Simulation summary

| crystal | space group | case | functional | remark | result |
|---|---|---|---|---|---|
| tetragonal Al₂AsP | P4̄m2 | interstitial As, growth conditions giving the lowest defect formation energy | r2SCAN with HSE06 band edges | further charges may be stable | midgap formation energy 3.51 eV |
| Ti2Ir2BiAs | Pm | N on As's site, site 1a at 0.99 0 0.51, in the growth that favours it most | r2SCAN with HSE06 band edges | further charges may be stable | E_form at the VBM (q = -1) 6.79 eV; E_form at the VBM (q = -2) 7.12 eV; E_form at the VBM (q = -3) 7.89 eV; E_form at the VBM (q = -4) 9.19 eV |
| alpha-quartz SiO2 | P3221 | Zr on Si's site next to a vacancy of Si | PBE0 | Zr_Si–v_Si can rearrange into a lower defect | E_bind (positive = bound) for Zr_Si (q = 0) + Vac_Si (q = 0) ⇌ (Zr_Si-Vac_Si) (q = 0) 2.51 eV; E_bind (positive = bound) for Zr_Si (q = 0) + Vac_Si (q = -1) ⇌ (Zr_Si-Vac_Si) (q = -1) 4.29 eV |
| AlN | - | interstitial H (Hᵢ) diffusion, wurtzite, q = -1 | RPA+ on HSE06's orbitals | this method missed its lab check | ΔEm ([0 0 1] direction) 1.88 eV |
| orthorhombic Ca₂SiS₄ | Pnma | vanadium on the Ca site | HSE06 | - | (1+/0) level relative to the valence band maximum 1.15 eV; (1+/0) level's depth below the conduction band minimum 3.10 eV |
| orthorhombic CaSc₂O₄ | Pnma | vacancy-mediated O self-diffusion, ion charge: -2, path: the easiest | HSE06 on a learned potential's paths | - | migration energy ΔEm 0.71 eV |
| Ba2TiSi2O8 | P4bm | (100) surface, ending in O over Ba | r2SCAN | - | filled surface-state position with respect to the VB maximum 0.64 eV; E_CBM − ESS (lowest unoccupied surface state) 0.16 eV; isotropic surface stress f (tensile positive) 1.8 N/m |
| Zn2Sc2O5 | R3m | neutral O vacancy, site 3a at 0 0 0.48, O-rich | r2SCAN | - | formation energy E_f 4.71 eV |
| cation-ordered rock salt Li₃NbO₄ | - | Mg on the Li site | HSE06 | further charges may be stable | (1+/0) level relative to the valence band maximum 4.64 eV; (1+/0) level's depth below the conduction band minimum 1.00 eV; (0/1-) level relative to the valence band maximum 4.83 eV; (0/1-) level's depth below the conduction band minimum 0.81 eV |
| Si | Fd-3m | N migration by the interstitial mechanism, diamond-cubic, charge -1 | HSE06 | - | 3D migration barrier 0.48 eV |
| tetragonal Nb₄FeSi(001) surface | P4/mcc | top layer half a layer of FeSi, then 4 Nb | r2SCAN | - | shift of the outer Fe atoms toward the vacuum, relative to the slab midplane 0.08 Å; shift of the outer Si atoms toward the vacuum, relative to the slab midplane -0.12 Å |
| LiTlNd2Mo4O16 | C2/c | Nb on Mo's site, site 8f at 0.02 0.06 0.09 | r2SCAN with HSE06 band edges | further charges may be stable; 4f levels left out | (0/1-) level relative to the valence band maximum 1.13 eV; (0/1-) level's depth below the conduction band minimum 2.68 eV |
| Zr2InN | P63/mmc | dilute Ni solute | r2SCAN | it replaces In | enthalpy of solution at saturation 1.49 eV; solute misfit volume -5.6 Å³ per solute atom; solute magnetic moment 0.2 μB |
| orthorhombic ZnMoTeO₆ | P2₁2₁2 | N on the O site, 4c site (0.24, 0.18, 0.21) | HSE06 | further charges may be stable | (3+/2+) level relative to the valence band maximum 1.21 eV; (3+/2+) level's depth below the conduction band minimum 2.92 eV; (2+/1-) level relative to the valence band maximum 1.39 eV; (2+/1-) level's depth below the conduction band minimum 2.74 eV |
| MgHg2S3 | Imm2 | Li on Mg's site | r2SCAN+rVV10 with HSE06 band edges | - | (1+/1-) level relative to the valence band maximum 0.33 eV; (1+/1-) level's depth below the conduction band minimum 1.21 eV |
| BiTa3O9 | P21/m | (10-2) surface, ending in 2 O over 2 O and O, from the bulk band edges | HSE06 | - | ionization potential (IP) 7.97 eV |
| rock-salt ScSe | Fm-3m | dilute Rh solute | r2SCAN | it replaces Se; with a chemical potential of -3.57 eV for the replaced atom | solution energy E_sol (elemental solute reference) -1.98 eV |
| rhombohedral Cd₂TeSe(011̄8) surface | R3m | top layer Cd₂TeSe, then Cd₂TeSe, from the bulk band edges | HSE06 | - | CBM depth below vacuum 4.67 eV |
| rhombohedral Ca₂Ti₇O₁₆(022̄1) surface | R3̄ | top layer O, then 3 O and Ti, from the bulk band edges | r2SCAN | - | ionization potential (IP) 6.91 eV |
| monoclinic RbGaCr₂O₈ | C2/m | Mg on the Ga site | HSE06 | further charges may be stable | (1+/1-) level relative to the valence band maximum 0.67 eV; (1+/1-) level's depth below the conduction band minimum 3.09 eV |
| RbHfF5 | Cmce | interstitial Rb | HSE06 | further charges may be stable | (1+/0) level relative to the valence band maximum 8.47 eV; (1+/0) level's depth below the conduction band minimum 0.64 eV |
| monoclinic HfS₃ | P2₁/m | N on the S site, Wyckoff 2e, fractional coordinates (0.62, 0.25, 0.83), defect formation energy minimized over allowed chemical potentials | r2SCAN+rVV10 with HSE06 band edges | - | E_form at the VBM (q = +1) 2.33 eV; E_form at the VBM (q = 0) 2.60 eV; E_form at the VBM (q = -1) 3.82 eV |
| hexagonal BaTiO3 | P63/mmc | F on O's site, site 6h at 0.52 0.04 0.25, in the growth that favours it most | r2SCAN with HSE06 band edges | further charges may be stable; The perfect crystal gains by a distortion that a defect or a carrier set off in another calculation, so it is probably unstable at 0 K, and these numbers are for the undistorted form; Its formation energy is below zero at every Fermi level, so either the crystal takes up this defect in bulk, or a competing phase that would limit it isn't listed | E_form at the VBM (q = +1) -3.56 eV |
| hexagonal Al₅C₃N | P6₃mc | neutral Al vacancy defect, Wyckoff position 2b at (1/3, 2/3, 0.3), in the Al-rich limit | r2SCAN | - | formation energy E_f 2.96 eV |
| monoclinic Ba₆IrIn | C2/m | - | r2SCAN+rVV10 | - | minimum barium–iridium bond distance d_min 3.00 Å; minimum barium–indium bond distance d_min 3.48 Å |
| hexagonal SrZr₆O₂F₂₂ | P6₃mc | Cl on the O site, Wyckoff site 2b, x = 1/3, y = 2/3, z = 0.35 | r2SCAN with HSE06 band edges | The perfect crystal gains by a distortion that a defect or a carrier set off in another calculation, so it is probably unstable at 0 K, and these numbers are for the undistorted form | emission FWHM at 300 K for hole capture in charge state 0 0.76 eV |
| orthorhombic K₂LiAlP₂ | Ibam | Li vacancy defect, growth conditions giving the lowest defect formation energy | r2SCAN with HSE06 band edges | further charges may be stable | E_form at the VBM (q = 0) 1.30 eV; E_form at the VBM (q = -1) 1.63 eV |
| rhombohedral Nb₂CSb₂ | R3̄m | - | r2SCAN+rVV10 | - | E_exf 23.4 meV Å⁻²; exfoliation energy per atom 43 meV atom⁻¹; exfoliation energy from a more stable stacking 28.2 meV Å⁻²; Fermi-level DOS of the isolated layer 0.42 per eV per atom; monolayer work function 4.76 eV |
| Ba3SrIr2O9 | C2/c | (010) surface, ending in Ba (out of BaO) over O (out of BaO) and 4 O | r2SCAN | - | work function Φ 3.51 eV |
| Li2CaGeO4 | I-42m | Na on Ca's site, in the growth that favours it most | r2SCAN with HSE06 band edges | further charges may be stable | E_form at the VBM (q = +1) 1.94 eV; E_form at the VBM (q = 0) 1.54 eV; E_form at the VBM (q = -1) 2.76 eV |
| monoclinic ScAl₇N₈ | Cm | Mg on the Sc site | HSE06 | further charges may be stable | emission linewidth at 300 K for electron capture by the 0 charge state 0.58 eV |
| orthorhombic Hg₄Te₃Se(110) surface | Pmn2₁ | top layer HgSe, then HgTe | r2SCAN+rVV10 | - | shift of the outer Se atoms toward the vacuum, relative to the slab midplane 0.06 Å; shift of the outer Hg atoms toward the vacuum, relative to the slab midplane -0.66 Å |